Simulation summary

Calculations on GeBiO2I (space group I4mm, tetragonal) with AM05 yield an E_form of -0.99 eV atom⁻¹.
Calculations on Hf2ZrCN2 (space group I4/mmm) with PBEsol yield an E_form of -1.62 eV atom⁻¹.
With HSE06, we obtain for CsSrCO3F (space group P-6m2, hexagonal) an E_form of -2.51 eV atom⁻¹.
With r²SCAN+D3(BJ), we obtain for TiO3 (space group Cmcm, orthorhombic) an E_form of -2.33 eV atom⁻¹.
With r²SCAN+D3(BJ), we obtain for Li2CS3 (space group P21/m, monoclinic) an E_form of -0.63 eV atom⁻¹.
Calculations on RuAl7 (space group Cmmm, orthorhombic) with PET-MAD-S 1.6 (machine-learned potential) yield an E_form of -0.21 eV atom⁻¹.
Calculations on CuAl2SeTe3 (space group P1) with MACE-MPA-0 (machine-learned potential) yield an E_form of -0.43 eV atom⁻¹.
Calculations on Ba2YK5S6 (space group C2/m, monoclinic) with r2SCAN yield an E_form of -1.66 eV atom⁻¹.
Calculations on Na2CuSbS4 (space group I-42m, tetragonal) with HSE06 yield an E_form of -0.63 eV atom⁻¹.
Calculations on Lu2CN2O2 (space group P63/mmc) with r2SCAN yield an E_form of -2.41 eV atom⁻¹.
Calculations on Ta2Pd3Ag (space group P4mm, tetragonal) with LAK yield an E_form of -0.09 eV atom⁻¹.
Calculations on Zr3Si (space group I4/mmm, tetragonal) with PBEsol yield an E_form of -0.37 eV atom⁻¹. Measurements on Zr3Si (P42/n) find a formation enthalpy of -52 kcal/mol, or -0.564 eV/atom (single crystal, 298.15 K).
Calculations on Zr2ScAl9 (space group P-3m1, trigonal) with r2SCAN yield an E_form of -0.50 eV atom⁻¹.
With BLYP, we obtain for In3Al4Sb7 (space group R3m) (remark: doubtful: it includes the strain energy of another functional's geometry) an E_form of -0.28 eV atom⁻¹.
Calculations on TiAl2Si (space group Cmcm, orthorhombic) with r2SCAN yield an E_form of -0.30 eV atom⁻¹.
Calculations on Sr2SnBi2 (space group Cmc21, orthorhombic) with r2SCAN yield an E_form of -0.76 eV atom⁻¹.